Calculated properties

Within r2SCAN meta-GGA, LiHgPS$_{4}$ [No. 82] is found to have a bulk modulus K of 29 GPa. Within r2SCAN+U, Ba$_{5}$Cr$_{5}$O$_{14}$ [No. 164] is found to have a shear modulus of 55 GPa and a modulus of elasticity of 141 GPa. Ga$_{2}$SnSiS$_{6}$ [No. 43] was studied in a fit to the RPA's screening (on r2SCAN's bands), where its range-separation parameter μ equals 1.22 Å⁻¹. Within HSE06 hybrid DFT, half-Heusler TaRhSn is found to have a theoretical E$_{g}$ of 1.6 eV. SrCu$_{3}$Mn$_{4}$O$_{12}$ [No. 204] was studied in r2SCAN+U, where its shear modulus equals 131 GPa and its modulus of elasticity equals 327 GPa. The (100) surface plane of Rh$_{2}$CuZn$_{3}$ [No. 65] was studied in r2SCAN meta-GGA, where its surface energy σ equals 1.8 J/m2. SrP [No. 189] was studied in r2SCAN meta-GGA, where its shear modulus equals 29 GPa and its modulus of elasticity equals 73 GPa. La$_{3}$Au$_{3}$Bi$_{4}$ [No. 220] was studied in r2SCAN meta-GGA, where its average volume per atom equals 28 Å^3/atom.